monoclinic CuNiF4 (No. 14); r2SCAN+U; conduction-band effective mass along a 4.1 m_0; m_e* (⊥ ab) 16 m_0; b-axis electron effective mass 32 m_0
monoclinic K2U2VSe6 (No. 12); r2SCAN+rVV10; b-axis electron effective mass 1.2 m_0; conduction-band effective mass along a 2.0 m_0; m_e* (⊥ ab) 40 m_0
tetragonal FeGa2Se4 (No. 82); r2SCAN; electron effective mass in the ab plane 4.0 m_0; electron effective mass along c 1.7 m_0
monoclinic Tl2CuF8 (No. 12); r2SCAN; b-axis electron effective mass 0.41 m_0; electron effective mass m_e* at 18° from a 0.43 m_0; electron effective mass at 18° from the normal to the ab plane 0.47 m_0
trigonal RbAgCrO4 (No. 159); r2SCAN; electron effective mass in the ab plane 13 m_0; electron effective mass along c 42 m_0
trigonal KBaUCl6 (No. 163); r2SCAN+U; electron effective mass in the ab plane 10 m_0; electron effective mass along c 9.6 m_0
hexagonal strontium nickelate (No. 194); r2SCAN+U; electron effective mass in the ab plane 2.0 m_0; electron effective mass along c 1.3 m_0
monoclinic C23H12OS2 (No. 5); r2SCAN+rVV10; electron effective mass along c 3.5 m_0; b-axis electron effective mass 4.1 m_0